{"compound": "Hf4NiBi2", "space_group": "I4/mcm", "method": "r²SCAN", "formation energy [eV per atom]": -0.31}